the Σ65 (810)[001] symmetric tilt grain boundary in fcc Rh | r²SCAN (remark: this method missed its lab check) | grain boundary energy per unit area: 1.513 J/m2 | ΔV/A: 0.27 Å
interstitial H in amorphous In-Ga oxide (In:Ga = 1:5), mean over sites | r²SCAN (remark: a learned potential made the glass; not checked against measurements; in r2SCAN it would probably ionise first at some sites) | easiest single-hop barrier for hydrogen migration among the metal cations, charge state -1: 0.81 eV
the reaction Al(CH3CH(CH2)CH3)3* + TiCpCl3* → Al(CH3CH(CH2)CH3)3Cl* + TiCpCl2* on Al-terminated Al3Ti(110) | harmonic transition-state theory on RPBE//rev-vdW-DF2 (remark: only an estimate, as no saddle converged) | log10 of the site-normalized forward rate constant in s⁻¹ at unit coverages, 200 °C: 3.5 | log10 of the site-normalized forward rate constant in s⁻¹ at unit coverages, 300 °C: 4.9 | log10 of the site-normalized forward rate constant in s⁻¹ at unit coverages, 400 °C: 5.9 | log10 kb (s⁻¹ per site, unit coverages) at 300 °C: -1.3
B at the (11-23)[1-100] symmetric tilt grain boundary in hcp Ru, one solute atom per 0.83 nm² | r²SCAN (remark: not checked against measurements; the host has moments that may be an artifact) | energy to move an interstitial solute from bulk Ru to the free surface, solute as found on cleavage (negative if bound): -1.98 eV
gaseous InF3(NCMe)⁻, doublet, in loosely held pieces, anion of: (acetonitrile)trifluoroindium | ωB97X-D3(BJ) | closest In-F distance: 2.025 Å | In–N interatomic distance: 6.103 Å
one Ir atom on free-standing monolayer 1H-TaS2 with one Ta vacancy | RPBE on rev-vdW-DF2 geometries (remark: the same calculation in r2SCAN+rVV10 missed its lab check) | E_bind at the most favourable binding site, free-atom reference, positive when bound: 10.57 eV | transition-state energy relative to the isolated atom, for passage through the sheet: -6.17 eV | ΔE at the most stable site, relative to an adatom on the defect-free sheet: -6.09 eV | ETS for penetration vs. adatom on the pristine sheet: -1.69 eV
wurtzite AlN with Mg on 25% of the cation sites and V on 12.5% of the cation sites, stress-free, one quasi-random Al30Mg12V6N48 cell, single domain | r²SCAN+rVV10 (remark: not checked against measurements; the gap is narrow, which makes responses unsure) | stress-form piezoelectric constant (e33): 1.72 C/m2 | stress-form piezoelectric constant (e31): -0.54 C/m2 | stress-form piezoelectric constant (e15): -0.21 C/m2 | effective piezoelectric stress coefficient e31,f of a clamped film: -1.31 C/m2
wurtzite GaN (#186), interstitial H, charge -1, atom: N with 4 Ga at 1.91 to 1.97 Å, 2.4 Å from the defect | r²SCAN | QTAIM atomic charge of N in the ground state: -1.61 e | N Bader charge variation ΔQ with respect to the perfect lattice: 0.00 e